Calculations on AlB3N4 (space group R3m) (at 1 GPa) with rVV10 yield a volume strain ε$_V$ of -3.051 %.

With GW (G0W0 from PBE), we obtain for TlBiSeTe (space group R3m) ((0001) plane strained biaxially by -2%) a calculated band gap of 0.37 eV.

Calculations on AgGaSeTe (space group R3m) with PBE+D3(BJ) yield a cell volume per atom of 24.8 Å³ per atom.

With PBEsol, we obtain for Ca$_2$SrIrO$_6$ (space group Fm$\bar{3}$m) a net magnetization of 0.16 Bohr magnetons per atom.

With MACE-MPA-0 (machine-learned potential), we obtain for La$_2$PbSnO$_6$ (space group P4/mmm) a cell volume per atom of 15.6 Å³ per atom.

With PBE, we obtain for Cu2MgMn3O8 (space group R-3m) a calculated band gap of 0.21 eV.

Calculations on cubic LaAlO3 (space group Pm-3m) (+2% uniaxial strain along [110]) with PBE+D4 yield a directionally averaged hole effective mass (harmonic mean) of 0.871 m_e.

With WC, we obtain for CdZn$_3$S$_3$Se (space group P3m1) ((0001) plane strained biaxially by +1.5%) a calculated min. direct gap of 1.264 eV.

With PBEsol, we obtain for Sr$_2$NiCoO$_6$ (space group P4/mmm) a cell volume per atom of 10.8 Å³ per atom.

With r2SCAN, we obtain for BaSrTi$_2$O$_6$ (space group Fm$\bar{3}$m) (-0.5% [110] uniaxial strain) a crystal density of 5.597 g/cc, an average nearest-neighbor distance ⟨d$_{NN}$⟩ of 2.138 Å, a shortest bond length from O to its first coordination sphere of 1.975 Å, a longest O bond length in the first coordination shell of 1.981 Å and an avg. transverse strain ε$_T$ of 0.114 %.

Calculations on MgVFeO$_4$ (space group Cmcm) with PBE+U yield an enthalpy of formation of -2.30 eV/atom.

Calculations on ordered AgI$_{0.5}$Br$_{0.5}$ (space group Imm2) with PBE yield an energy difference ΔE with respect to the P4/nmm ordered configuration of 0.103 meV/atom.